When stannite-type Cu$_{2}$CdSiTe$_{4}$ is calculated with DFT-PBEsol, the average volume per atom is 27.4 Å³/atom.
We ran DFT-PBEsol on SrTiSi2 (space group Pmc21) (at 4 GPa) and found that its mean density of states in a window of roughly ±0.2 eV centred on E$_{F}$ is 0.824 states/eV per atom.
We ran MACE-MPA-0 (machine-learned potential) on Ti$_{3}$CuAl$_{2}$ (space group P2/m) and found that its min. optical phonon freq. at Γ (imag. as negative) is 107.7 cm⁻¹.
When CuNi$_{7}$ (space group Fm$\bar{3}$m) is calculated with AM05, the calculated energy band gap is 0.00 eV.
When Li2ZnSnS4 (space group I-42m) (-0.75% uniaxial strain along [100]) is calculated with DFT (LDA), the total energy per atom referenced to zero strain is 0.102 meV/atom and the uniaxial tensile stress (negative in compression) is -0.217 GPa.
When a sheet of WMoS$_{4}$ (uniaxially strained by -2% along a shortest lattice vector) is calculated with revPBE, the CBM depth below vacuum is 3.82 eV.
We ran SevenNet-0 (machine-learned potential) on GaAlP$_{2}$ (space group Cm) (under uniaxial strain of -0.75% in the [010] direction) and found that its total energy per atom referenced to zero strain is 0.289 meV/atom and its uniaxial tensile stress (negative in compression) is -0.602 GPa.
We ran DFT-PBE on Nb$_{2}$O$_{5}$ (space group Pbam) and found that its structural energy difference relative to the I4/mmm form is -71.21 meV/atom.
When Cu$_{2}$GeSe$_{3}$ (space group Cm) is calculated with SCAN, the mean density of states in a window of roughly ±0.4 eV centred on E$_{F}$ is 0.384 states/eV per atom.
We ran PET-OMat-S+D3(BJ) (machine-learned potential) on GaAlN2 (space group P3m1) and found that its formation enthalpy is -1.08 eV/atom.
We ran DFT-PBE on CoNi$_{4}$Si$_{10}$ (space group I4/mmm) ((001) in-plane biaxial strain of +1%) and found that its unit cell dimension a is 3.874 Å, its lattice constant c is 26.66 Å, its crystal density is 4.770 g/cm³, its mean NN distance is 2.339 Å, its shortest center-to-vertex distance in the Si coordination polyhedron is 2.334 Å and its longest center-to-vertex distance in the Si coordination polyhedron is 2.739 Å.
When CuPt-ordered AlGaAs$_{2}$ is calculated with GFN1-xTB (tight binding), the average volume per atom is 22.8 Å³/atom.
We ran DFT-PBEsol on HfZrO4 (space group I-4m2) and found that its single-crystal elastic constant C33 is 226.9 GPa and its single-crystal elastic constant C44 is 22.27 GPa.
When AlBN$_{2}$ (space group P3m1) is calculated with DFT-PBEsol, the average volume per atom is 8.2 Å³/atom.
When Hf3TiCN3 (space group P4mm) is calculated with DFT (r2SCAN), the unit cell dimension a is 3.179 Å, the lattice constant c is 8.966 Å, the crystal density is 11.68 g/cm³ and the mean NN distance is 2.181 Å.
When 3C-SiC (space group F$\bar{4}$3m) (under uniaxial strain of -1% in the [001] direction) is calculated with GLLB-SC, the calculated energy band gap is 2.32 eV. As measured, unstrained SiC (β (cubic, 3C), F-43m) has a band gap of 2.3 eV.